osmium in P6$_3$/mmc, no. 194, grain-boundary-free, perfectly rough surfaces (p = 0), orientationally averaged by r2SCAN + SOC + a Boltzmann size-effect model → thin-film resistivity at 295 K and 5 nm thickness 14.5 μΩ cm, thin-film resistivity at 295 K and 10 nm thickness 11.4 μΩ cm, thin-film resistivity at 295 K and 20 nm thickness 9.83 μΩ cm, thin-film resistivity at 295 K and 50 nm thickness 8.96 μΩ cm
indium zinc oxide (amorphous, 2 In per 1 Zn), O atom (bonded to 3 In and 1 Zn at 1.91 to 2.27 Å), no defects, quench #2 by LAK on r2SCAN geometries (remark: such values missed their lab check; a learned potential made the glass) → ¹⁷O quadrupolar coupling constant C_Q -1.67 MHz
short-circuited capacitor of (001)-oriented monoclinic HfO$_2$ (space group P21/c) with (110)-oriented molybdenum electrodes, 8 cation planes thick, clamped to the polar phase's lattice, twofold axis a along the polar phase's long axis, bcc Mo strained to fit the film, abrupt single-domain model, at the narrower of its two interfaces by r2SCAN+rVV10 (remark: not checked against measurements) → interlayer spacing between the last cation layer of the film and the first electrode layer 2.77 angstrom, buckling of the interfacial electrode plane 0.30 angstrom, Bader charge per unit area of the electrode half nearer the interface 1.43 e/nm², average net Bader charge of the outermost O in the film -1.27 e, greatest out-of-plane protrusion of the film's O atoms past its interfacial cation layer 1.25 angstrom
AlN(0001) with 0.75 ML NH$_2$ + 0.25 ML NH$_3$ on the surface Al atoms, reaction N-H* + Hf(NMe2)4 → N-Hf(NMe2)3* + HNMe2 (Hf(NMe2)4 = tetrakis(dimethylamido)hafnium), A = 1.00 nm², P = 10 Pa by transition-state theory on ωB97M-V//r2SCAN+rVV10 (remark: r2SCAN+rVV10 missed its lab check on sticking probabilities; crowded by its periodic images; includes a surface proton's move; the polar slab has an unscreened field) → common logarithm of the rate coefficient for the reverse process (per second) at 250 °C 12.7
(31$\bar{4}$2) twin boundary in WC-type MoP by RPBE (remark: not checked against measurements) → specific grain boundary energy 1.719 J/m²
first intermediate in the aqueous cleavage of the Ge-O bond of Ge(OH)3-OSi(OH)3 (a cluster model of SiGe's oxide) by water, 3 further explicit waters, in pure water, associative path; at this point: adduct by B3LYP-D4/C-PCM → germanium–oxygen separation along the bond to the leaving group 1.843 angstrom
the gas-phase dissociative ionization e⁻ + ScF → Sc + F⁺ + 2 e⁻ by r2SCAN-D4//ωB97X-D3(BJ) (remark: not checked against measurements) → minimum energy thermochemically required for the reaction at 0 K 24.06 eV
CF$_3$COOH/a-SiO$_2$ (2.1 OSiMe3 nm⁻², 2.1 OH nm⁻²), adsorbed without dissociation, 0.69/nm² by HSE06-D3//r2SCAN+rVV10 (remark: not checked against measurements; one small patch, and a learned potential made the glass; the surface is metastable, as it has a lower form; at best metastable, as a reacted form is lower in r2SCAN+rVV10) → adsorption energy (negative if bound) -0.73 eV
splitting of chemisorbed or physisorbed CH$_3$NC(CH$_3$)NCH$_2$ into CH$_3$CNCH$_3$* + CH$_2$N* on aluminum-terminated θ-CuAl$_2$(001) by harmonic transition-state theory on RPBE//rev-vdW-DF2 → log10 k$_{fwd}$ (s⁻¹) at 200 °C 2.1, log10 k$_{fwd}$ (s⁻¹) at 300 °C 3.9, log10 k$_{fwd}$ (s⁻¹) at 400 °C 5.2, base-10 logarithm of the per-site reverse rate constant in s⁻¹ at 300 °C and unit coverages 3.6, log10 of the probability of reaction per surface impingement from the gas at 300 °C 0.0
gas-phase ion-pair formation e⁻ + Mg(NHMe)2 → Mg(NHMe)⁻ + NHMe⁺ (rearranged) + e⁻ by B2GP-PLYP-D3(BJ)//ωB97X-D3(BJ) (remark: not checked against measurements) → minimum energy thermochemically required for the reaction at 0 K 8.11 eV
gaseous Ni(NH2)⁺, triplet, cation of: amidonickel by ωB97X-D3(BJ) → Hirshfeld charge of the nickel atom 0.77 e, net charge on the amido ligand from Hirshfeld population analysis 0.23 e, Hirshfeld spin population on the Ni atom 1.31, sum of Hirshfeld atomic spin populations over the amido ligand 0.69
O-deficient monoclinic ZrO$_2$ (P21/c) with 3.12% of O sites vacant and uncompensated, variable-cell relaxation to zero stress, Zr$_{32}$O$_{62}$ supercell by LDA (remark: not checked against measurements; the gap is narrow, which makes responses unsure) → mean strain-clamped static permittivity, electronic plus ionic 20.2, one third of the trace of the optical dielectric tensor 6.19, smallest eigenvalue of the static ε$_r$ tensor at zero strain change 16.4, median principal value of the static relative permittivity tensor, constant strain 21.3, largest principal static ε$_r$ at constant strain 23.1